Computed values

CH3C(CH2)OH adsorbed on Ru(0001) by RPBE//rev-vdW-DF2 (remark: the same calculation in rev-vdW-DF2 missed its lab check) => adsorption energy (negative if bound) -0.27 eV, formation energy (against CH4(g), H2O(g) and H2(g)) 3.45 eV
Ru(EtCp)2 adsorbed on bare monoclinic HfO2(-111), coverage 0.76 per nm², intact by rev-vdW-DF2//r2SCAN+rVV10 (remark: not checked against measurements) => adsorption energy (negative if bound) -0.95 eV
CF3COOH adsorbed on α-quartz SiO2(0001) with 9.7 geminal silanols per nm², coverage 0.70 per nm², intact by HSE06-D3//r2SCAN+rVV10 (remark: the same calculation in r2SCAN+rVV10 missed its lab check) => adsorption energy (negative if bound) -0.58 eV
CHF3 adsorbed on Mo(110)-(2×1)-O with 0.5 ML O in threefold hollows, molecular adsorbate, areal density 0.89 nm⁻² by r2SCAN+rVV10 (remark: not checked against measurements) => adsorption energy (negative if bound) -0.37 eV
atomic F adsorbed on Si(111), with one OH on each top Si atom, areal density of adsorbates: 0.87 nm⁻² by r2SCAN+rVV10 (remark: not checked against measurements; an idealized termination; a bond of the surface opens) => adsorption energy (negative if bound) -3.80 eV, adsorption energy (against half a free F2 molecule) -2.93 eV
C2H6 on bare alpha-Al2O3(0001), molecular adsorbate, areal density 0.73 nm⁻² by ωB97M-V//r2SCAN+rVV10 => adsorption energy (negative if bound) -0.51 eV